Computed values

| formula | space group | system | functional | remark | result |
|---|---|---|---|---|---|
| NaI3O8 | P-4 | interstitial O (O_i), in equilibrium with the host's decomposition products | r²SCAN with HSE06 band edges | - | formation energy with Fermi level at valence band top (charge +1) -0.42 eV |
| GeAsSe | C2/m | - | HSE06+SOC | - | undoped conductivity over relaxation time (best conducting, 600 K) 0.00084 ×10¹⁸ per Ω m s; undoped conductivity over relaxation time (best conducting, 900 K) 0.048 ×10¹⁸ per Ω m s; undoped conductivity over relaxation time (second, 600 K) 0.00032 ×10¹⁸ per Ω m s; undoped conductivity over relaxation time (second, 900 K) 0.019 ×10¹⁸ per Ω m s; undoped conductivity over relaxation time (third, 600 K) 8.7e-05 ×10¹⁸ per Ω m s; undoped conductivity over relaxation time (third, 900 K) 0.0046 ×10¹⁸ per Ω m s |
| Sc5Mg2Ir2In | P4/mbm | 193Ir Mössbauer spectrum | DFT (r2SCAN) | - | quadrupole splitting (Ir) 3.38 mm/s; field gradient Vzz (Ir) 20.5 ×10²¹ V/m²; field gradient's asymmetry (Ir) 0.67 |
| MoNi3Pt | P-1 | - | DFT (r2SCAN) | - | field gradient Vzz (Mo) 2.85 ×10²¹ V/m²; quadrupole coupling size (Mo) 1.52 MHz; highest NQR line (Mo) 0.432 MHz; field gradient Vzz (Pt) 3.56 ×10²¹ V/m²; field gradient's asymmetry (Pt) 0.37 |
| CaHgGa2Cl8 | R-3 | - | r²SCAN+rVV10 | - | field gradient Vzz (Hg) 1.65 ×10²¹ V/m²; field gradient's asymmetry (Hg) 0.00; quadrupole coupling size (Hg) 15.4 MHz; highest NQR line (Hg) 7.70 MHz |
| Ta2MnRh | P4/mmm | - | DFT (r2SCAN) | - | spin wave stiffness 747 meV Å²; exchange stiffness 12 pJ/m |
| FeCo6Rh | Amm2 | - | r²SCAN+SOC | - | orbital moments (spins along a, Fe) 0.059 μB; orbital moments (spins along a, Rh) 0.058 μB; orbital moments (spins along c, Fe) 0.058 μB; orbital moments (spins along c, Rh) 0.058 μB |
| platinum diselenide/Bi2Te2Se vdW heterojunction | - | - | HSE06 with a spin-orbit shift | - | computed lower sheet's gap 0.506 eV; computed upper sheet's gap 1.741 eV |
| Cu3TiTe3Se | R3m | - | r²SCAN+rVV10 | - | lowest plasmon 16.12 eV; width of hyperbolic range 0.00 eV |
| GaSb0.4375As0.5625/GaSb0.6875P0.3125 on InP(001) | - | - | HSE06+SOC | - | electron barrier from the first layer into the second 0.341 eV; computed second layer's gap 0.926 eV |
| bismuth (0001)/thorium dioxide (110) (fluorite structure) | - | - | r²SCAN+rVV10 | this method failed a lab check: a work of adhesion's change between two substrates | work of separation 0.48 J/m²; work of adhesion (at most twice the metal's surface energy) 0.48 J/m²; contact angle 69 degrees |
| FeCu3Al4 | P4/mmm | - | r²SCAN+SOC | - | orbital moments (spins along c, Fe) 0.025 μB; orbital moments (spins along a, Fe) 0.027 μB |
| rubidium graphite (RbC8) | Fddd | - | r²SCAN+SOC | The undoped crystal's own electrons and holes change the coefficient by 10 μV/K or more up to 10²¹ per cm³ at 300 K, up to 10²¹ at 600 K and up to 10²¹ at 900 K, and the second set's often at heavier doping and lower temperature too. Those values, of which some even have their sign reversed, hang on the overlap, and on giving electrons and holes the same relaxation time. r2SCAN can close a real gap. HSE06 gives these bands no gap | undoped Seebeck coefficient with scattering by density of states (300 K) 2 μV/K; undoped Seebeck coefficient with scattering by density of states (600 K) -5 μV/K; undoped Seebeck coefficient with scattering by density of states (900 K) -9 μV/K |
| Ag3AsO4 | C2/c | - | HSE06+SOC | - | undoped carriers of each sign (600 K) 3.9e+14 per cm³ |
| ordered Mg0.5Cd0.5O | Cm | - | DFT (r2SCAN) | - | rms displacement along one axis at 0 K (Mg) 0.051 Å; rms displacement along one axis at 0 K (Cd) 0.041 Å; rms displacement along one axis at 0 K (O) 0.056 Å |
| Tl3AcOs2O9 | P-3m1 | 189Os Mössbauer spectrum | DFT (r2SCAN) | - | quadrupole coupling (Os) 3.69 mm/s; field gradient Vzz (Os) 5.18 ×10²¹ V/m²; field gradient's asymmetry (Os) 0.06 |